Calculated properties

Task: estimate the r2SCAN with HSE06 band edges result for potassium replacing lead (K_{Pb}) in orthorhombic ZrPbO3 (Wyckoff site 4h, coordinated by 8 O at an average distance of 2.73 Å, under the growth conditions most favorable for the defect, Δμ_K = -2.17 eV and Δμ_Pb = -1.39 eV relative to the elements) (remark: not checked against measurements).
Answer: E_form at the VBM (q = +1) 0.27 eV, E_form at the VBM (q = -1) 1.15 eV and formation energy for EF in the middle of the band gap -0.78 eV

Q: What does r2SCAN+rVV10 give for the reaction Al(NMe2)* + F* + HNMe2(g) → Al(NMe2)2* + HF(g) at a top Al atom (originally bonded to 3 F and 3 O) on surface-fluorinated α-Al2O3(0001), 10.2 F nm⁻² (reconstructed surface, 1.37 nm² cell) (remark: not checked against measurements; the surface has many rebuilt forms, and lower ones may exist)?
A: The reaction energy for uptake of the ligand is 0.25 eV.

Task: estimate the PBEsol on HSE06 geometries result for the titanium-hydrogen pair (Ti_{Si}–H_{i}) in 4H-SiC (4H polytype, charge 0, spin 1/2, on the quasi-cubic site of Si, about Cs symmetry, nucleus: Si with 4 C at 1.84 to 1.93 Å, 2.83 Å from the atom with the most spin) (remark: this charge is never the stable one).
Answer: Voronoi atomic spin population ρ 0.020 electrons

Q: What does harmonic transition-state theory on rev-vdW-DF2 give for Ru(C2H5)Cl3(a) → RuCl3(a) + C2H5(a), RuAl(110), Al/Ru termination (remark: this method missed its lab check on barriers; further bonds break past the saddle)?
A: The decadic logarithm of the forward rate coefficient in s⁻¹ at 200 °C is 7.3, the decadic logarithm of the forward rate coefficient in s⁻¹ at 300 °C is 8.3, the decadic logarithm of the forward rate coefficient in s⁻¹ at 400 °C is 8.9 and the common logarithm of the rate constant of the back reaction in s⁻¹ per site, at 300 °C and unit coverages is 10.7.

Task: estimate the r2SCAN molecular dynamics result for the recoil ejection of SiBr from the surface of (2×1)-reconstructed Si(100) surface with one H per dimer atom, of which 3.4 per nm² are then replaced with Br (whole SiBr group kicked along the outward surface normal, 3 Si–Si bonds to the surface, group's Si atom 2.07 Å below the topmost atom, 1.18 nm² cell, 0 K) (remark: not checked against measurements; it's so stretched that it may come apart).
Answer: estimated outward kinetic energy of the ejected SiBr after a recoil of 19.03 eV 7.69 eV

Q: What does LAK on r2SCAN geometries give for an In atom (bonded to 5 O; to 6 O without the defect; 2.62 Å from the defect) at an O vacancy holding one H (charge +1; as H on metal; the missing O was bonded to 4 In; nearest metals In at 2.0 Å, In at 2.4 Å, In at 2.5 Å, In at 2.6 Å and In at 3.4 Å) in amorphous In2O3 (remark: such values missed their lab check, which had only other elements; a learned potential made the glass)?
A: The C_Q(¹¹⁵In) is 163 MHz.

Q: What does PBE0-D3(BJ) on r2SCAN+rVV10 geometries give for the reaction Si-N + CH3OH → Si-OCH3 + H-N of one molecule with one Si-N bond in amorphous SiBCN containing 8 atomic percent hydrogen (modeled as Si28B24N54C8H10) (attack on Si bonded to 4 N, cleaving one typical 1.75 Å bond to N that links 3 Si, at 99° and 125° to that bond) (remark: the same calculation in r2SCAN+rVV10 missed its lab check on reaction energies; the glass is a bond-switching model; other bonds change too; this glass's gap and easiest reactions may be those of defects; the attacked bond doesn't fully break)?
A: The energy change on reaction, starting from the free gas and the gas-free glass (negative when favoured) is 2.61 eV.

Q: What does r2SCAN on HSE06 geometries give for the magnesium-phosphorus pair (Mg_{Si}–P_{Si}) in beta-Si3N4 (charge +1, spin 1, about C1 symmetry, nucleus: Si with 4 N at 1.71 to 1.74 Å, 4.57 Å from the atom with the most spin)?
A: The Voronoi atomic spin population ρ is -0.004 electrons.

Q: What does HSE06 on r2SCAN geometries give for an O atom (bonded to 2 In and 1 Ga; to 2 In, 1 Ga and 1 Zn without the defect; 2.80 Å from the defect) at interstitial H (charge -1; as a hydroxyl; nearest metals Zn at 2.5 Å, Ga at 2.7 Å, Zn at 2.7 Å, In at 2.9 Å and In at 2.9 Å) in amorphous InGaZnO_x (In/Ga/Zn molar ratio 2/1/3) (remark: such values missed their lab check; a learned potential made the glass; it may ionize in a larger cell; metals trap two of the electrons, and in HSE06 such forms are almost never as stable as charge +1; includes a lasting rearrangement of the glass)?
A: The C_Q(¹⁷O) is 5.28 MHz.

Task: estimate the r2SCAN+rVV10 result for initially bare Au(111), after adsorbing 27.5 O per nm² (0.87 nm² cell) (remark: a rebuilt layer, which a real surface needn't reach; from a provisional projection).
Answer: ⟨ICOHP⟩ of intact Au–Au back bonds prior to surface modification (lifted surface Au bearing 4 added O) -0.68 eV and modified-surface mean ICOHP for the intact backbonds to Au at a lifted surface Au atom that binds 4 of the introduced O atoms -0.15 eV

Task: estimate the HSE06 on r2SCAN geometries result for a Ga atom (neighbours O at 1.84 and 1.84 Å; H at 1.66 Å; nearest metal Zn at 2.71 Å; 1.34 Å from the defect) with the most spin in its sphere at an O vacancy holding one H (charge 0; as H on metal; the missing O was bonded to 1 In, 1 Ga and 1 Zn; nearest metals Ga at 1.3 Å, Zn at 2.2 Å, In at 2.3 Å, In at 3.1 Å and Ga at 3.5 Å) in amorphous InGaZnO4 generated with a cooling rate of 270 K/ps (remark: not checked against measurements; a learned potential made the glass; it may ionize in a larger cell; this method's Ga and In couplings were 30 to 70% too small in two measured radicals; the isotropic part lacks core polarization; this form is never the stable one in HSE06).
Answer: isotropic hyperfine coupling a_iso of gallium-69 1669 MHz, ⁶⁹Ga principal hyperfine coupling (smallest in magnitude) 1589 MHz, ⁶⁹Ga hyperfine coupling Ayy (intermediate-magnitude principal value) 1598 MHz and ⁶⁹Ga hyperfine tensor eigenvalue of greatest magnitude 1820 MHz

Task: estimate the HSE06 (relaxed in HSE06) + transition-state theory with r2SCAN prefactors result for interstitial H in amorphous In-Ga oxide (In:Ga = 1:2) (180-atom sample no. 7) (remark: a learned potential made the glass; the activation energy is too high, to judge by measurements).
Answer: log10 D (cm²/s) at 100 °C, q = +1 -20.1, log10 D (cm²/s) at 200 °C, q = +1 -16.3, log10 D (cm²/s) at 300 °C, q = +1 -13.8 and log10 D (cm²/s) at 400 °C, q = +1 -12.0

Task: estimate the r2SCAN+rVV10 result for the reaction Ge-Se + HCl → Ge-Cl + H-Se of one molecule with one Ge-Se bond in GeSe2 glass (transition state for one 2.5 Å Ge–Se bond chosen for a low TS energy, attacked Ge bonded to 3 Se, leaving Se bonded to 2 Ge with a bond angle of 93°) (remark: a learned potential made the glass).
Answer: Bader atomic charge Q of the attacked germanium centre 0.75 e, Bader charge on the leaving Se atom -0.53 e, q_Bader(Cl of the molecule) -0.48 e and q_Bader(transferred H) 0.32 e

Q: What does r2SCAN on HSE06 geometries give for the indium-antimony pair (In_{Sn}–Sb_{Sn}) in tetragonal rutile SnO2 (Q = +1, S = 1/2, point group ~Cs)?
A: The total spin population on the In atoms is -0.01 electrons, the total spin population on the O atoms is 1.03 electrons, the total spin population on the Sb atoms is 0.00 electrons and the total spin population on the Sn atoms is -0.03 electrons.

Q: What does PBEsol on r2SCAN geometries give for Ag on Mo's site in Mo2C [Pbcn] (rich limits set by the pure elements or spontaneous vacancies, ignoring other compounds) (remark: not checked against measurements)?
A: The defect formation energy of dissolved Ag, Mo-rich chemical potentials, bulk Ag reference is 2.87 eV and the defect formation energy of dissolved Ag, C-rich chemical potentials, bulk Ag reference is 2.57 eV.

Task: estimate the PW6B95-D3(BJ)//ωB97X-D3(BJ) result for the gas-phase ligand exchange Ti(N(CH3)2)4 + SiH2I2 → Ti(N(CH3)2)3I + SiH2IN(CH3)2 (remark: not checked against measurements; part of the path wasn't followed, so the barrier may be higher).
Answer: 298 K enthalpy of the transition structure on the singlet PES relative to infinitely separated reactants -24.7 kJ/mol

Task: estimate the r²SCAN result for an O atom (bonded to 1 Ga and 2 Zn; 2.81 Å from the defect) at interstitial H (charge -1; as H on metal; nearest metals Zn at 1.6 Å, Ga at 1.8 Å, Zn at 2.9 Å, Ga at 3.0 Å and Ga at 3.3 Å) in amorphous InGaZnO_x (In/Ga/Zn molar ratio 1/1/2) (remark: such values missed their lab check; a learned potential made the glass; usually not the lowest form at this charge; includes a lasting rearrangement of the glass).
Answer: C_Q(¹⁷O) 4.25 MHz and EFG asymmetry parameter η 0.53

Q: What does HSE06 on r2SCAN geometries give for an O atom (bonded to 2 Ga and 1 Zn; 2.93 Å from the defect) (the higher in coupling of 2 such) at an O vacancy with one H 2.4 Å away (charge -1; as H on metal; the missing O was bonded to 3 Ga; the metals nearest to the vacant site are Ga at 1.5 Å, Ga at 1.7 Å, Ga at 2.1 Å, Ga at 3.1 Å and Zn at 3.4 Å) in amorphous Ga-Zn-O with Ga:Zn = 5:1 (remark: such values missed their lab check; a learned potential made the glass; metals trap two of the electrons)?
A: The C_Q(¹⁷O) is 6.28 MHz.

Q: What does BEEF-vdW on rev-vdW-DF2 geometries give for an ordered monolayer of the phosphonic acid C6H2F5O3P (R-PO(OH)2 → RPO3H* + H*, R = pentafluorophenyl, H* on a surface anion) on clean wz-ZnO(10-10) surface (coverage 2.39 molecules nm⁻², 2 per surface cell) (remark: this kind of calculation missed its lab check; such changes were mostly too negative; protons moved, so the layer isn't quite the equation's product)?
A: The work function shift ΔΦ on coating (vacuum-level step, excluding band bending) is 1.07 eV.

Task: estimate the ωB97X-D3(BJ) result for the gas-phase reaction SiHCl(NH2)2 + NH3 → SiH(NH2)3 + HCl.
Answer: S(TS) − ΣS(isolated starting reactants) at 298 K and 1 bar for step 1 of 2 on the singlet path -170.4 J/(mol K) and ZPE correction to the TS enthalpy relative to the isolated reactants (singlet surface, step 1 of 2) 12.9 kJ/mol

Task: estimate the r²SCAN result for an In atom (with a share of the trapped electrons; neighbours O at 2.14, 2.15, 2.19 and 2.23 Å; nearest metal In at 2.87 Å; 2.23 Å from the defect) at an O vacancy (charge 0; the missing O was bonded to 3 In and 1 Zn; nearest metals In at 1.9 Å, In at 2.2 Å, Zn at 2.5 Å, In at 2.6 Å and Ga at 3.2 Å) in amorphous InGaZnO_x (In/Ga/Zn molar ratio 4/1/1) (remark: a learned potential made the glass).
Answer: change in s-orbital occupation in the atomic sphere relative to the same atom in the defect-free structure 0.09

Task: estimate the transition-state theory with Eckart tunneling on PBE0-D3(BJ)//ωB97X-D3(BJ) result for the gas-phase ligand exchange WOCl4 + In(CH3)3 → WO(CH3)Cl3 + In(CH3)2Cl (remark: not checked against measurements; overstated, as the saddle lies below the reactants).
Answer: log10(k∞/cm³ molecule⁻¹ s⁻¹) at 100 °C -14.4, log10(k∞/cm³ molecule⁻¹ s⁻¹) at 200 °C -14.7, log10(k∞/cm³ molecule⁻¹ s⁻¹) at 300 °C -14.9 and log10(k∞/cm³ molecule⁻¹ s⁻¹) at 400 °C -15.0

Q: What does ωB97X-D3(BJ) give for the gas-phase reaction Nb(OH)3Cl2 + H2O → Nb(OH)4Cl + HCl?
A: The S(TS) − ΣS(isolated starting reactants) at 298 K and 1 bar for step 1 of 2 on the singlet path is -158.7 J/(mol K) and the ZPE correction to the TS enthalpy relative to the isolated reactants (singlet surface, step 1 of 2) is 5.7 kJ/mol.

Q: What does HSE06 give for an N vacancy with added H near the interface of SiO2 on the polar faces of GaN (5.9 Å into the GaN from interface 2, the N face, (000-1), of GaN against SiO2) (remark: one site in one model; a metastable level; the passivant doesn't stay bonded at the defect; an unsure charge correction; its depth differs with its charge; this method missed its lab check)?
A: The Fermi level position above the GaN VBM where the stable charge state changes between +4 and +3 is 0.74 eV.

Q: What does r2SCAN+rVV10 give for hydroxylated monoclinic ZrO2(001), with 7.5 bridging OH per nm², after replacing 3.7 OH per nm² by F (1.07 nm² cell)?
A: The broken backbonds per supercell is 0.

Q: What does r²SCAN give for a Si DB backed by three N atoms near the interface of Si3N4 with the polar faces of Al0.25Ga0.75N (5.1 Å into the amorphous Si3N4 from interface 2, the N face, (000-1), of Al0.25Ga0.75N against Si3N4, total charge 0, reaction: Si-H → bare Si + H on a nearby anion) (remark: one path at one site in one model; not checked against measurements)?
A: The Ea,fwd is 2.08 eV, the backward barrier is 0.62 eV and the reaction energy is 1.46 eV.

Task: estimate the transition-state theory on PBEsol with r2SCAN+rVV10's prefactor result for a single In atom adsorbed at the B step edge (triangular microfacet) of Ag(111) (remark: the same calculation in r2SCAN+rVV10 missed its lab check on barriers; the prefactor is assumed, and may be tenfold off).
Answer: rate constant k(25 °C) per path for descent of the step by the exchange mechanism 1.4e+10 s⁻¹ and rate constant k(100 °C) per path for descent of the step by the exchange mechanism 3.2e+10 s⁻¹

Task: estimate the PBEsol result for off-center Cl on Y's site in YSi [Cmcm] (remark: not checked against measurements).
Answer: relative formation energy of Cl (most stable site = 0) under extreme Y-rich conditions, at which a native defect forms at no energy cost 6.07 eV and defect formation energy relative to the lowest-energy Cl site, with chemical potentials halfway between their extremes 2.48 eV

Task: estimate the r2SCAN+rVV10 result for the band of the O-H stretch of weakly hydrogen-bonded OH bonded to Si (the highest in wavenumber of 3 such; one mode per cell) at the reacting site after the step Hf-O-H* + HfCl4 → Hf-O-HfCl3* + HCl (earlier: HfCl4 binds at O-H and loses Cl as HCl, then H2O replaces the grafted group's Cl with OH, releasing HCl (three times)) on α-cristobalite SiO2(101) with a single-silanol density of 4.9 nm⁻² (1.6 nm² surface cell) (remark: such values missed their lab check in r2SCAN+rVV10; the product may have lower forms).
Answer: wave number (harmonic) 3745 1/cm and vibrational wavenumber in the harmonic approximation with hydrogen exchanged for deuterium 2728 1/cm

Task: estimate the HSE06 on r2SCAN geometries result for Ge-doped AlP (F-43m, 6.25% of P sites substituted, 1.5×10²¹ cm⁻³) (non-SOC calculation, ordered array of neutral impurities, host at its undoped r2SCAN lattice constants) (remark: not checked against measurements).
Answer: calculated host bandgap before doping 2.284 eV

Q: What does collision-limit rate theory on PBE0-D3(BJ)//ωB97X-D3(BJ) give for the gas-phase protolysis Ni(acac)2 + HN(CH3)2 → Ni(N(CH3)2)(acac) + Hacac (Hacac: acetylacetone (enol), acac: acetylacetonate) (remark: the same calculation in ωB97M-V missed its lab check on rates; no saddle was found, and the real rate may be far lower; a ground state's spin is unsure)?
A: The log10 k∞ at 100 °C (upper limit, k∞ in cm³ molecule⁻¹ s⁻¹) is -23.3, the log10 k∞ at 200 °C (upper limit, k∞ in cm³ molecule⁻¹ s⁻¹) is -20.1, the log10 k∞ at 300 °C (upper limit, k∞ in cm³ molecule⁻¹ s⁻¹) is -18.1 and the log10 k∞ at 400 °C (upper limit, k∞ in cm³ molecule⁻¹ s⁻¹) is -16.6.

Task: estimate the HSE06 result for H interstitial near the interfaces of Hf0.5Zr0.5O2 on SiO2 on Si(001) (0.7 Å into the amorphous SiO2 from interface 2, the first interface of SiO2 with Hf0.5Zr0.5O2, bonded to 1 O at charge +1, bonded to 1 Hf at charge -1, Fermi level at the VBM of Si, against H2 molecules) (remark: one site in one model; the H stays a proton, with its electrons on the stack's own atoms; not checked against measurements).
Answer: E^f (q = 0) 2.14 eV